DFT results

Q: What does HISS give for the (010) surface plane of La-Ag-Al compound La8Ag2Al [C2/m] (7.7 Å film) (remark: doubtful: the cells may differ in a second way, such as a distortion that only some of them made, so their differences needn't come from the stated change)?
A: The work function is 2.98 eV.

Q: What does GGA-PBEsol give for a neutral Pd vacancy defect (VPd) (next to 4 As and 8 Pd) in Pd2As (palladium arsenide) [Cc] (36-atom cell)?
A: The density of states within about 0.4 eV of the Fermi level is 0.373 states/eV per atom.

Q: What does rev-vdW-DF2 give for the Nb-Pd compound NbPd2 [Immm]?
A: The density of states within about 0.4 eV of the Fermi level is 0.626 states/eV per atom.

Task: estimate the N12-SX result for CaLaAgSe3 (calcium lanthanum silver selenide) [P21/m].
Answer: calculated smallest direct gap 1.575 eV

Q: What does HSE12s+SOC give for a film, in (10-10) orientation, of Ba2YS3 (barium yttrium sulfide) (about 14 Å thick (on the ordered crystal's own axes), with Ca for the outermost Ba)?
A: The work function is 3.37 eV.

Q: What does DFT-LDA give for Hf4CuSi (hafnium copper silicide) [P4/mcc]?
A: The density of states within about 0.4 eV of the Fermi level is 0.972 states/eV per atom.

Task: estimate the HISS result for a neutral Al-on-La antisite in La2Pd4Al3Si [P-4m2] (30-atom cell).
Answer: density of states within about 0.4 eV of the Fermi level 0.434 states/eV per atom

Task: estimate the r²SCAN result for the (101) surface of Zr2Ni2Sb [P4/mbm] (9.6 Å film).
Answer: density of states within about 0.2 eV of the Fermi level 0.645 states/eV per atom

Task: estimate the r²SCAN result for a neutral Bi vacancy defect (VBi) (site 2 of 2) in Bi4SbSc5 [Immm] (30-atom cell).
Answer: mean outward shift of the defect site's first shell of neighbours 0.051 Å and largest shift of a host atom 0.062 Å

As measured, undoped CdSnO3 (ilmenite, R-3) has a band gap of 3.07 eV.
Q: What does PBEsol0 give for Be substituting for Sn in ilmenite CdSnO3 [R-3] (1 in 8) (remark: doubtful)?
A: The calculated widest gap near the Fermi level is 1.717 eV.

Q: What does HSE give for As4Ba3Si2 [C2/c]?
A: The calculated widest gap near the Fermi level is 1.355 eV and the calculated gap between filled and empty levels is 1.355 eV.

Task: estimate the GGA-PBEsol result for Sr2Pt2SiGe5 [Amm2].
Answer: volume 19.9 Å³/atom

Q: What does PET-OMat-S (machine-learned potential) give for the (100) surface plane of Cr-Ru compound CrRu2 [Pnma] (10.3 Å film)?
A: The surface energy is 2.82 J/m2.

Task: estimate the r²SCAN result for Cs2KCrBr6 [Fm-3m] (remark: doubtful).
Answer: hole mass (harmonic mean over directions) 1.681 m_e

Q: What does N12 give for a sheet of TaPdNiTe3 [P21/m] (1 layer) (remark: doubtful: it includes the strain energy of another functional's geometry)?
A: The formation energy is -0.47 eV/atom.

Q: What does OFR2 give for the Ir-Co-Ga compound IrCoGa2 [P4/mmm]?
A: The magnetic moment is 0.13 μB/atom.

Task: estimate the SevenNet-0 (machine-learned potential) result for YScCu2O2TeSe [Imm2].
Answer: highest zone-centre vibration of the computed cell 532.5 cm⁻¹ and energy of mixing from YScCu2O2Se2 and YScCu2O2Te2 in the P4mm structure 13.46 meV/atom

Q: What does LAK give for Ge substituting for Si in high-pressure clinoenstatite (MgSiO3) [C2/c] (1 in 12) (remark: doubtful: it includes the strain energy of another functional's geometry)?
A: The substitution energy is 3.41 eV.

Q: What does GGA-PBEsol give for a neutral Ti vacancy defect (VTi) in Ti2Pd2InSb (titanium palladium indium antimonide) [Fdd2] (24-atom cell, from the pure elements) (remark: doubtful)?
A: The formation energy is 2.94 eV.

Task: estimate the HSE result for Zn4SSe3 [P-4m2].
Answer: calculated widest gap near the Fermi level 2.584 eV and calculated gap between filled and empty levels 2.584 eV

Task: estimate the PET-MAD-S 1.6 (machine-learned potential) result for ScTiAs2 [C2/m].
Answer: shear modulus (Hill average) 61.47 GPa, Young's modulus (Hill average) 151.2 GPa, highest zone-centre vibration of the computed cell 285.7 cm⁻¹, energy of mixing from ScAs and TiAs in the P63/mmc structure 41.23 meV/atom, Poisson's ratio (Hill average) 0.230 and longitudinal speed of sound in a polycrystal 5.765 km/s

Task: estimate the HSE result for the Ru-Cu compound RuCu5 [C2/m].
Answer: density of states within about 0.2 eV of the Fermi level 0.284 states/eV per atom

Task: estimate the r²SCAN result for the Zr-Ir-Sn compound Zr6IrSn2 [P-62m].
Answer: density of states within about 0.4 eV of the Fermi level 0.929 states/eV per atom

Q: What does r²SCAN give for the (001) surface plane of Y-Co-Al compound YCoAl2 [Cmcm] (10.5 Å film)?
A: The work function is 4.03 eV.